DFT results

Within HSE06+SOC, the In<sub>0.125</sub>Ga<sub>0.875</sub>As<sub>0.1875</sub>Sb<sub>0.8125</sub>–In<sub>0.25</sub>Al<sub>0.375</sub>Ga<sub>0.375</sub>As<sub>0.25</sub>Sb<sub>0.75</sub> heterointerface on GaSb(001) is found to have an electron barrier from the first layer into the second of 0.263 eV, a hole barrier from the first layer into the second of 0.193 eV, a calculated first layer's gap of 0.355 eV and a calculated second layer's gap of 0.811 eV.

Within r2SCAN+rVV10 with HSE06 band edges, a hexagonal Hf (10-11)/monoclinic B<sub>4</sub>C (010) stack (remark: this method failed a lab check: a barrier's change between two metals on one substrate) is found to have an electron barrier of 2.22 eV and a hole barrier of 1.57 eV.